DFT results

Calculations on rhombohedral AgInSn2 intermetallic in R3m with r2SCAN yield an unscreened Drude ħω_p of 7.29 eV, a lowest bare plasma energy over all polarisations of 6.66 eV, a lowest plasmon frequency of 11.69 eV, a LSPR quality factor −ε′/ε″ (λ = 633 nm) of 1.1, an opaque-surface solar absorptance α_sol of 22 % and a VLT (10 nm film) of 22 %.

With r2SCAN, we obtain for ThCr2Si2-type TlCo2S2 an unscreened Drude ħω_p of 2.20 eV, a lowest bare plasma energy over all polarisations of 0.32 eV, a lowest plasmon frequency of 0.67 eV, an energy width of the transparent range above the plasmon of 0.02 eV, an opaque-surface solar absorptance α_sol of 65 % and a VLT (10 nm film) of 33 %.

Calculations on monoclinic Ba5GeBr5 in C2/m with r²SCAN+rVV10 yield an unscreened Drude ħω_p of 2.04 eV, a lowest bare plasma energy over all polarisations of 1.88 eV, a lowest plasmon frequency of 0.88 eV, an energy width of the transparent range above the plasmon of 0.06 eV, an opaque-surface solar absorptance α_sol of 80 % and a VLT (10 nm film) of 74 %.

Calculations on hexagonal hafnium iron germanide (HfFe3Ge2) in P63/mmc with r2SCAN yield an unscreened Drude ħω_p of 3.39 eV, a lowest bare plasma energy over all polarisations of 2.81 eV, a lowest plasmon frequency of 18.47 eV, a LSPR quality factor −ε′/ε″ (λ = 633 nm) of 0.17, an opaque-surface solar absorptance α_sol of 42 % and a VLT (10 nm film) of 26 %.